First-principles data

| Crystal | System | Functional | Remark | H − H(separated reactants) at 298 K [kJ/mol] |
|---|---|---|---|---|
| product complex of the gas-phase reaction MoH2Cp2 + Si(NH2)4 → MoH(NH2)Cp2 + SiH(NH2)3 | singlet; second reactant: a molecular model of an amino group; surface modeled: silicon nitride | PBE0-D3(BJ)//ωB97X-D3(BJ) | not checked against measurements | 108.7 |
| the reactant complex of the gas-phase oxidative addition CuCl + CH3CH2I → Cu(C2H5)ClI | singlet | PW6B95-D3(BJ)//ωB97X-D3(BJ) | not checked against measurements | -117.7 |
| reactant complex of the gas-phase reaction HfCp2Cl2 + HOSiH2OSiH2OH → Hf(OSiH2OSiH2OH)Cp2Cl + HCl | singlet; second reactant: a molecular model of a pair of neighbouring silanols; surface modeled: silica | PBE0-D3(BJ)//ωB97X-D3(BJ) | not checked against measurements | -49.2 |
| the product complex of the gas-phase ligand exchange MoCl5 + SiH(CH3)3 → MoHCl4 + SiCl(CH3)3 | doublet | PBE0-D3(BJ)//ωB97X-D3(BJ) | not checked against measurements | -84.9 |